Calculated properties

Calculations on the reaction Mo(cht)(CO)3 → Mo(cht)(CO)2* + CO (Mo(cht)(CO)3 = tricarbonyl(cycloheptatriene)molybdenum) at a full inhibitor layer of ethanol (bound by EtOH + OH* → C2H5O* + H2O; 5.4 per nm²), less one molecule per cell, on amorphous Al2O3 with 7.2 OH per nm² (1.11 nm² cell, gas at 10 Pa) with transition-state theory on rev-vdW-DF2//r2SCAN+rVV10 (remark: not checked against measurements; from a constrained structure, not a true saddle; one patch of a glass that a learned potential made; the slab has a lower form; with estimated vibrations) yield a lg(k/s⁻¹) for the reaction starting from the adsorbed state, 250 °C of -20.8.
With HSE06 on r2SCAN geometries, we obtain for an O atom (neighbours Zn at 1.96 Å (which has 4 O), In at 2.04 Å (5 O), In at 2.10 Å (6 O); 2.44 Å from the defect) at interstitial H (charge 0; as H on metal; nearest metals Zn at 1.7 Å, In at 2.6 Å, In at 2.7 Å, Zn at 3.0 Å and Ga at 3.0 Å) in amorphous 3:1:2 indium-gallium-zinc oxide (remark: a learned potential made the glass; the structure isn't a minimum in HSE06; this form is never the stable one in HSE06) a s-projected atomic spin population (PAW sphere) of 0.007 electrons and an atomic p spin population (PAW sphere) of 0.077 electrons.
With GGA-PBEsol, we obtain for polar orthorhombic (Pca21) Hf0.5Zr0.5O2 with Te on 3.12% of the cation sites (stress-free, one quasi-random Zr16Hf15TeO64 cell, single domain, axis 1 the long one and 3 along the polarization as counted from fluorite) (remark: not checked against measurements) a piezoelectric tensor component e33 of -1.29 C/m2, a piezoelectric tensor component e31 of -1.56 C/m2, a piezoelectric tensor component e32 of -1.50 C/m2, a piezoelectric tensor component e15 of -0.27 C/m2 and a piezoelectric tensor component e24 of 0.69 C/m2.
With PBE0-D3(BJ)//ωB97X-D3(BJ), we obtain for the gas-phase dissociative electron attachment e⁻ + PtMe → Pt + CH3⁻ (remark: not checked against measurements; a ground state's spin is unsure) an E_th (thermochemical, 0 K) of 3.04 eV.
Calculations on the reaction NH2* + H* → NH3(g) (recombinative desorption) at two neighbouring top atoms (Ga-NH2 and Ga-H) on otherwise H-terminated GaN(0001) with one Al atom substituted at the nearest equivalent top-layer site not bonded to the reaction site (H-covered to 0.75 monolayer, 1.05 nm² periodic surface cell) with r2SCAN+rVV10 (remark: the surface rearranged as it relaxed) yield a net Bader charge of the reacting H atom at the saddle point of 0.11 e and a net Bader charge of the reacting N atom at the saddle point of -1.21 e.
Calculations on gaseous HfMe2 (name: dimethylhafnium) with PBE0-D3(BJ)//ωB97X-D3(BJ) (remark: not checked against measurements) yield a vertical detachment energy of the anion of 0.47 eV.
With r2SCAN+rVV10, we obtain for polar orthorhombic (Pca21) Hf0.5Zr0.5O2 with Ta on 3.12% of the cation sites and N on 1.56% of the anion sites (σ = 0, single SQS configuration, Zr16Hf15TaO63N) (remark: not checked against measurements) a K_VRH of 221 GPa and a Hill shear modulus, G_H of 115 GPa.
With r2SCAN+rVV10, we obtain for HF/β-Si3N4(10-10) (1.5 molecules nm⁻² adsorbed on the clean surface) (in-plane supercell area: 1.32 nm2) (remark: a rebuilt layer, which a real surface needn't reach) a Bader charge state (average net charge) of newly added F attached to 1 Si of -0.87 e and an average F–Si bond length of added F bonded to 1 Si of 1.582 Å.
With r2SCAN+rVV10, we obtain for the reaction H2O → OH* + H* (dissociative adsorption) on Ru(0001) clean surface (1.01 nm² simulation cell) (remark: this method missed its lab check on barriers) a forward reaction barrier from the adsorbed state of 0.88 eV, a ΔE_TS with reactants at infinite separation as reference of 0.14 eV and a reverse activation energy of 1.26 eV.
With B2GP-PLYP-D3(BJ)//ωB97X-D3(BJ), we obtain for the gas-phase electron-impact dissociative ionization e + RuH2Cl → RuHCl⁺ + H + 2e (remark: not checked against measurements; a species has a lower, rearranged form) an E_th (thermochemical, 0 K) of 10.93 eV.
With HSE06-D3(BJ)//r2SCAN+rVV10, we obtain for the reaction Zr* + 4 F* + TMEDA(g) → ZrF4(TMEDA)(g) (TMEDA = tetramethylethylenediamine) at the added Zr atom (originally bonded to 6 F) on β-ZrF4(100) with one added ZrF4 unit (1.54 nm² cell) (remark: not checked against measurements) an overall reaction energy per removed atom of -0.20 eV.
With r2SCAN+rVV10, we obtain for one H2 molecule in amorphous Al2SiO5 (at one cell's bottleneck, in a ring of 2 Al, 3 Si and 5 O atoms, centred 1.64 Å from the nearest atom of the undisturbed glass, closest contact H to O 2.00 Å, at the transition state) (remark: a learned potential made the glass) a QTAIM charge of the molecule of -0.01 e, a bond distance within the molecule of 0.733 Å, a maximum displacement d_max of any glass atom of 0.50 Å and a deformation energy of the glass of 0.43 eV.